First-principles data

1. bilayer GeI2 in the antiparallel AbC CbA configuration, sites lettered from the bottom, anions in capitals: optB86b-vdW (remark: not checked against measurements; sensitive to the choice of valence shells) total energy relative to the AbC AcB stacking 78.73 meV per unit cell, interlayer distance between facing atomic planes 4.050 Å